Simulation summary

At the HSE06 level, AlAs(100) with an AlInP₂(001) [zincblende (100)] overlayer, fit 2 (remark: not checked against measurements) shows a valence band offset (film relative to the substrate) of -0.13 eV and a conduction band offset (film relative to the substrate) of 0.07 eV. According to HSE06, I-42d ZnGeAs2(110) on P-4m2 AlInP2(100) [zincblende (110)] (remark: not checked against measurements) has a valence band offset (film relative to the substrate) of 0.72 eV and a conduction band offset (film relative to the substrate) of -0.42 eV. At the r2SCAN+rVV10 level, P-4m2 HgCdTe2(001) [zincblende (100)] on I-42d AgInTe2(001) (remark: not checked against measurements) shows a valence band offset (film relative to the substrate) of -0.21 eV and a conduction band offset (film relative to the substrate) of -0.54 eV. At the r2SCAN+rVV10 with HSE06 band edges level, YScO₃(001) with a KO(110) overlayer shows a valence band offset (film relative to the substrate) of 0.22 eV and a conduction band offset (film relative to the substrate) of -1.84 eV. According to r2SCAN+rVV10 with HSE06 band edges, Pmn21 Cu2MgSiS4(010) on R-3m RbTbSe2(0001) (remark: 4f levels left out) has a valence band offset (film relative to the substrate) of -2.89 eV and a conduction band offset (film relative to the substrate) of -2.32 eV. According to r2SCAN+rVV10 with HSE06 band edges, SiGe(110) with a Pb₃O₄(100) overlayer has a valence band offset (film relative to the substrate) of -1.31 eV and a conduction band offset (film relative to the substrate) of -0.57 eV. At the r2SCAN+rVV10 with HSE06 band edges level, F-43m ScNiSb(100) on Amm2 BaTiO3(100) shows a valence band offset (film relative to the substrate) of 3.37 eV and a conduction band offset (film relative to the substrate) of 0.22 eV. According to r2SCAN+rVV10 with HSE06 band edges, HfSe₃(101) with a ZnSnAs₂(100) overlayer has a valence band offset (film relative to the substrate) of 0.06 eV and a conduction band offset (film relative to the substrate) of -0.12 eV.